Simulation summary

[r²SCAN+rVV10] clean p(2×2)-reconstructed Si(100) surface with asymmetric dimers, band of the rock of CH2 bonded to C and N (mixed with the rock of CH3 bonded to C; 4 modes per cell) at the reacting site after the step Hf(NEtMe)4 → Hf(NEtMe)3* + NEtMe*, 1.2 nm² cell (remark: not checked against measurements; this method's intensities are noisy on Si and Ge, and weak ones by twofold or more; the product may have lower forms): infrared intensity (per cell, field normal to the surface) = 2.7 km/mol
[rev-vdW-DF2] hydroxylated (111) facet of bixbyite-structured In₂O₃ with 3.4 bridged OH groups/nm², band of the O-H stretch of OH bonded to three In (one mode per cell) at the reacting site before the step O-H* + MoO2Cl2 → O-MoO2Cl* + HCl, 1.8 nm² cell (remark: not checked against measurements): infrared intensity (per cell, field normal to the surface) = 15 km/mol
[rev-vdW-DF2] Ge(100)-(2×1), with one H on each dimer atom, band of the bend of GeH bonded to three Ge (2 modes per cell) at the reacting site before the step Ge-H* + SiMe3(NMe2) → Ge-NMe2* + SiHMe3, 1.3 nm² cell (remark: not checked against measurements): infrared intensity (per cell, field normal to the surface) = 0.3 km/mol
[rev-vdW-DF2] α-cristobalite SiO2(101) with 4.9 single silanols per nm², band of the antisymmetric C-H stretch of CH3 bonded to Si (2 modes per cell) at the reacting site after the step O-H* + SiMe2(NMe2)2 → O-SiMe(NMe2)2* + CH4, 1.6 nm² cell (remark: not checked against measurements; the product may have lower forms): infrared intensity (per cell, field normal to the surface) = 4.8 km/mol
[DFT (PBEsol)] hydroxylated monoclinic HfO2(-111), with 2.3 terminal OH and 2.3 bridging OH per nm², band of the bend of OH bonded to two Hf (mixed with the skeletal bend at OH bonded to two Hf; symmetric Hf-O stretch of OH bonded to two Hf; the 5th highest in wavenumber of 5 such; 2 modes per cell) at the reacting site after the step O-H* + HfCl4 → O-HfCl3* + HCl, 1.3 nm² cell (remark: not checked against measurements; the product may have lower forms; less sure, as it couples to atoms that were held; rough, from few k-points): infrared intensity (per cell, summed over both in-plane directions) = 230 km/mol
[DFT (PBEsol)] (0001) face of beta-Si₃N₄ carrying 6.0 NH₂ sites and 6.0 NH sites per nm², band of the N-H stretch of hydrogen-bonded NH2 bonded to Hf and Si (one mode per cell) at the reacting site after the step N-HfCl3* + NH3 → N-HfCl2(NH2)* + HCl (earlier: HfCl4 binds at N-H and loses Cl as HCl), 1.5 nm² cell (remark: not checked against measurements; the product may have lower forms): infrared intensity (per cell, field normal to the surface) = 25 km/mol
[rev-vdW-DF2] bare Ru(0001), band of the Ru-O stretch of O bonded to Mo and Ru (mixed with the skeletal bend at Mo bonded to Cl, two O and three Ru; Mo-Cl stretch of Cl bonded to Mo; the higher in wavenumber of 2 such; one mode per cell) at the reacting site after the step MoO2Cl2 → MoO2Cl* + Cl*, 1.0 nm² cell (remark: not checked against measurements; the product may have lower forms): infrared intensity (per cell, field normal to the surface) = 22 km/mol
[DFT (PBEsol)] clean Si0.25Ge0.75(001)-2×1, band of the Si-Si stretch of SiH3 bonded to Si (mixed with the motion of the slab's own bonds; one mode per cell) at the reacting site after the step SiH4(g) → SiH3* + H* (at the two atoms of one dimer (bare Si and bare Si)), 2.5 nm² cell (remark: not checked against measurements; the product may have lower forms): infrared intensity (per cell, field normal to the surface) = 0.4 km/mol
[DFT (PBEsol)] OH-terminated α-Al₂O₃(0001) with 15.3 bridging OH nm⁻², band of the bend of OH bonded to two Al (the 2nd highest in wavenumber of 3 such; 2 modes per cell) at the reacting site before the step O-H* + O-HfCl3* → (O)2HfCl2* + HCl (earlier: HfCl4 binds at O-H and loses Cl as HCl), 1.4 nm² cell (remark: not checked against measurements; rough, from few k-points): infrared intensity (per cell, summed over both in-plane directions) = 280 km/mol
[DFT (PBEsol)] amorphous Si₂N₂O surface carrying 1.7 × 10¹⁴ NH₂, 3.4 × 10¹⁴ OH and 3.4 × 10¹⁴ NH per cm², band of the rock of NH2 bonded to Si (mixed with the bend of OH bonded to Si; the lower in wavenumber of 2 such; one mode per cell), 1.2 nm² cell (remark: not checked against measurements; one small patch, and a learned potential made the glass; rough, from few k-points): infrared intensity (per cell, summed over both in-plane directions) = 180 km/mol
[DFT (PBEsol)] hydroxylated MgO(111), with 13.1 bridging OH per nm², band of the Si-O stretch of O bonded to three Mg and Si (one mode per cell) at the reacting site after the step O-H* + SiMe3(NMe2) → O-SiMe3* + HNMe2, 0.9 nm² cell (remark: not checked against measurements; the product may have lower forms; rough, from few k-points): infrared intensity (per cell, summed over both in-plane directions) = 0.0 km/mol
[rev-vdW-DF2] hydroxylated rutile SnO2(110), with 4.7 terminal OH and 4.7 bridging OH per nm², band of the bend of OH bonded to Sn (6 modes per cell), 1.3 nm² cell (remark: not checked against measurements): infrared intensity (per cell, field normal to the surface) = 140 km/mol